reaction Ru(Me-amd)2(CO)2* → Ru(CH3NC(CH3)NCH2)(Me-amd)(CO)2* + H* on Ru(10-11), Me-amd: N,N'-dimethylacetamidinate by rev-vdW-DF2 → C-H bond length in the transition state (breaking bond) 1.51 Å, ν‡ (magnitude of the imaginary frequency, fixed slab) 948 1/cm, net QTAIM charge on the adsorbate in the transition state -1.51 e, ΔZPE‡ (forward) -0.11 eV
decomposition of surface-bound CH3CHCH to surface-bound CH3CCH and hydrogen adatom on Rh(211) by rev-vdW-DF2 → C-H bond length in the transition state (breaking bond) 1.47 Å, ν‡ (magnitude of the imaginary frequency, fixed slab) 687 1/cm, net QTAIM charge on the adsorbate in the transition state -0.26 e, ΔZPE‡ (forward) -0.17 eV
decomposition of surface-bound CHCHCHCHCCH to surface-bound CHCCHCHCCH and hydrogen adatom on Mo(111) by rev-vdW-DF2 → C-H bond length in the transition state (breaking bond) 1.43 Å, ν‡ (magnitude of the imaginary frequency, fixed slab) 679 1/cm, net QTAIM charge on the adsorbate in the transition state -2.73 e, ΔZPE‡ (forward) -0.19 eV
decomposition of surface-bound CHCHCC(C)O to surface-bound CCHCC(C)O and hydrogen adatom on Ir(211) by rev-vdW-DF2 → C-H bond length in the transition state (breaking bond) 1.51 Å, ν‡ (magnitude of the imaginary frequency, fixed slab) 862 1/cm, net QTAIM charge on the adsorbate in the transition state -0.84 e, ΔZPE‡ (forward) -0.14 eV